YScN2 in C2/m, -3% uniaxial strain along [010]
functional: r2SCAN
strain-induced change in total energy: 13.23 meV per atom
uniaxial stress (tension positive): -10.74 GPa